Computed values

| Crystal | Space group | Case | Theory | Remark | Engineering shear strain at the peak stress [%] |
|---|---|---|---|---|---|
| strontium titanate | #221 | cubic perovskite structure, relaxed shear deformation along [1-10] on (110) | r²SCAN | not checked against measurements; in r2SCAN the structure is unstable, or nearly so, even before it's strained; earlier instabilities weren't tested | 31.5 |
| silicon carbide | #186 | polytype 4H, shear plane (11-22), shear direction [11-2-3], other σ_ij = 0 | r²SCAN | not checked against measurements | 31.5 |
| carbon | #227 | (111)[1-10] shear loading, all other σ_ij = 0 | r²SCAN | not checked against measurements | 29 |
| lanthanum oxide | #164 | A-type structure, in shear on (0001) along [-12-10], other stresses relaxed | RPBE | not checked against measurements; another distortion may set in much earlier; the functionals may not fail in the same way; the indices depend on the axes' setting, which may be turned 180° about c from the usual one | 38.5 |